First-principles data

Crystal	Space group	Case	Method	Remark	Result
amorphous In-Ga-Zn-O (In:Ga:Zn = 1:4:1)	-	O atom (bonded to 2 In and 1 Ga; 3.74 Å from the defect) at interstitial H (charge -1; as a hydroxyl; nearest metals Ga at 2.5 Å, Ga at 2.5 Å, Ga at 2.7 Å, Ga at 2.9 Å and Zn at 2.9 Å)	HSE06 on r2SCAN geometries	such values missed their lab check; a learned potential made the glass; metals trap two of the electrons, and in HSE06 such forms are almost never as stable as charge +1; includes a lasting rearrangement of the glass	¹⁷O quadrupole coupling constant (C_Q) 6.36 MHz
W	Im-3m	V on W's site at the top of the slip by 1/2[11-1] on (112)	PBEsol on r2SCAN geometries	not checked against measurements	segregation energy at the site closest to the fault plane (negative = bound) 0.080 eV